Calculated properties

formula	space group	system	theory	remark	result
InAlO3	P63/mmc	(10-10) plane strained biaxially by -1%	DFT (r2SCAN)	-	E_strained − E_unstrained 2.237 meV/atom; mean in-plane stress σ∥ (positive = tensile) -3.325 GPa
CaPbF4	R-3m	(0001) plane strained biaxially by +1%	WC	-	E_strained − E_unstrained 0.975 meV/atom; mean in-plane stress σ∥ (positive = tensile) 1.109 GPa
Pb2InNbO6	Amm2	(100) plane strained biaxially by -1%	SevenNet-0 (machine-learned potential)	-	E_strained − E_unstrained 0.899 meV/atom; mean in-plane stress σ∥ (positive = tensile) -0.976 GPa
TaMoS4	C2/m	under uniaxial strain of -1.5% in the [010] direction	PBE+D3(BJ)	-	E_strained − E_unstrained 2.654 meV/atom; stress along the uniaxial loading direction (positive for tension) -3.058 GPa
2H-PbI2	P-3m1	-3.6% biaxial strain in the (0001) plane	SevenNet-l3i5+D3(BJ) (machine-learned potential)	-	E_strained − E_unstrained 8.853 meV/atom; mean in-plane stress σ∥ (positive = tensile) -0.991 GPa
anatase TiO2	-	under uniaxial strain of +2% in the [110] direction	PET-OMat-S+D3(BJ) (machine-learned potential)	-	E_strained − E_unstrained 2.377 meV/atom; stress along the uniaxial loading direction (positive for tension) 3.390 GPa
Bi2Te3	-	sheet, -1% biaxial strain in its plane	PBE+D3(BJ)	-	E_strained − E_unstrained 1.561 meV/atom; mean in-plane stress (σxx + σyy)/2 (negative in compression) -0.775 N/m
Pt3TeSSe4	-	2D slab, uniaxially strained by +1.6% along a shortest lattice vector, transverse dimensions unchanged	DFT-PBE	-	E_strained − E_unstrained 2.022 meV/atom; uniaxial membrane stress (negative in compression) 1.107 N/m
Ta5W5N12	P321	+1.5% shear strain between [11-20] and [1-100]	MACE-MPA-0 (machine-learned potential)	-	E_strained − E_unstrained 0.766 meV/atom; shear stress τ 1.496 GPa
SnCSi6	P-42m	-1.5% biaxial strain in (001), no Poisson relaxation	SevenNet-l3i5 (machine-learned potential)	-	E_strained − E_unstrained 5.625 meV/atom; mean in-plane stress σ∥ (positive = tensile) -3.240 GPa
WS2	P63/mmc	(0001) plane strained biaxially by +4.5%	GFN1-xTB (tight binding)	-	E_strained − E_unstrained 47.23 meV/atom; mean in-plane stress σ∥ (positive = tensile) 9.212 GPa
AgCuAl2	P-6m2	-1.5% biaxial strain in the (0001) plane	DFT-PBEsol	doubtful	E_strained − E_unstrained 4.785 meV/atom
CdZnTe2	P-4m2	-1% uniaxial strain along [100]	bond-order (force field)	-	E_strained − E_unstrained 0.375 meV/atom; stress along the uniaxial loading direction (positive for tension) -0.395 GPa
Li2BiAsF12	P-1	under uniaxial strain of -0.5% in the [001] direction	DFT-PBE	-	E_strained − E_unstrained 0.173 meV/atom; stress along the uniaxial loading direction (positive for tension) -0.122 GPa
SnSiO4	Cmmm	under uniaxial strain of +1% in the [001] direction, other dimensions fixed	DFT-PBE	-	E_strained − E_unstrained 1.254 meV/atom; stress along the uniaxial loading direction (positive for tension) 4.419 GPa
In2GaAl2Sb5	Cm	(001) plane strained biaxially by -4.5%	vdW-DF2	-	E_strained − E_unstrained 31.28 meV/atom; mean in-plane stress σ∥ (positive = tensile) -3.272 GPa
In2AlAs3	Cc	(010) plane strained biaxially by +2%	DFT-PBEsol	-	E_strained − E_unstrained 7.658 meV/atom; mean in-plane stress σ∥ (positive = tensile) 2.310 GPa
Zn7S2Se5	R3m	+0.75% uniaxial strain along [0001]	DFT-PBE	-	E_strained − E_unstrained 0.307 meV/atom; stress along the uniaxial loading direction (positive for tension) 0.715 GPa
stannite-type Cu2HgSnSe4	-	shear strain of +0.75% between the [001] and [110] directions	MACE-MPA-0+D3(BJ) (machine-learned potential)	-	E_strained − E_unstrained 0.100 meV/atom; shear stress τ 0.176 GPa
La2RuAlO6	R-3	under uniaxial strain of -1.5% in the [0001] direction, other dimensions fixed	SevenNet-l3i5 (machine-learned potential)	-	E_strained − E_unstrained 1.923 meV/atom; stress along the uniaxial loading direction (positive for tension) -3.473 GPa
Ag2AsO3F	C2/c	-1.5% uniaxial strain along [100]	SevenNet-0 (machine-learned potential)	-	E_strained − E_unstrained 0.266 meV/atom; stress along the uniaxial loading direction (positive for tension) -0.346 GPa
Hf4TiSe10	-	2D slab, strained -1% along both in-plane axes	DFT (r2SCAN)	-	E_strained − E_unstrained 2.540 meV/atom; mean in-plane stress (σxx + σyy)/2 (negative in compression) -0.957 N/m
B4P2AsSb	Pmm2	under uniaxial strain of +2% in the [001] direction, other dimensions fixed	DFT (LDA)	-	E_strained − E_unstrained 4.591 meV/atom; stress along the uniaxial loading direction (positive for tension) 5.767 GPa
double perovskite Ca2TiSiO6	-	under uniaxial strain of +2.4% in the [001] direction	DFT-PBE	-	E_strained − E_unstrained 4.489 meV/atom; stress along the uniaxial loading direction (positive for tension) 5.751 GPa
Pb2TiSnO6	I4mm	(001) plane strained biaxially by +0.5%	MACE-MPA-0 (machine-learned potential)	-	E_strained − E_unstrained 0.443 meV/atom; mean in-plane stress σ∥ (positive = tensile) 0.950 GPa
HfTiO4	Pc	under uniaxial strain of +1% in the [100] direction, other dimensions fixed	MACE-MPA-0+D3(BJ) (machine-learned potential)	-	E_strained − E_unstrained 1.229 meV/atom; stress along the uniaxial loading direction (positive for tension) 3.595 GPa
In3Al5N8	P3m1	shear strain of +0.75% between the [1-100] and [0001] directions	PET-OMat-S (machine-learned potential)	-	E_strained − E_unstrained 0.171 meV/atom; shear stress τ 0.555 GPa
C3Si	P-4m2	(001) plane strained biaxially by +2%	PET-OMAD-S (machine-learned potential)	-	E_strained − E_unstrained 10.94 meV/atom; mean in-plane stress σ∥ (positive = tensile) 10.65 GPa
NaBiTi2O6	P4mm	(001) plane strained biaxially by +1%	SevenNet-l3i5+D3(BJ) (machine-learned potential)	-	E_strained − E_unstrained 0.931 meV/atom; mean in-plane stress σ∥ (positive = tensile) 1.283 GPa
wurtzite InN	P63mc	-1.5% uniaxial strain along [0001], other dimensions held	GFN1-xTB (tight binding)	-	E_strained − E_unstrained 1.625 meV/atom; stress along the uniaxial loading direction (positive for tension) -2.016 GPa
Ir3AgCu4Al8	Cm	+1% biaxial strain in (100), no Poisson relaxation	PET-OMAD-S (machine-learned potential)	-	E_strained − E_unstrained 2.898 meV/atom; mean in-plane stress σ∥ (positive = tensile) 3.068 GPa
HfMoCN	P3m1	(0001) plane strained biaxially by -1.2%	MACE-MPA-0 (machine-learned potential)	-	E_strained − E_unstrained 4.869 meV/atom; mean in-plane stress σ∥ (positive = tensile) -5.821 GPa